cubic Sc<sub>3</sub>Cu<sub>3</sub>Sb<sub>4</sub>(110) surface in I-43d; r2SCAN; surface energy per unit area 0.96 J/m^2